Calculated properties

reaction HI* + O* → OH* + I* on Mo(321); RPBE//rev-vdW-DF2; activation barrier from the separately adsorbed reactants: 0.08 eV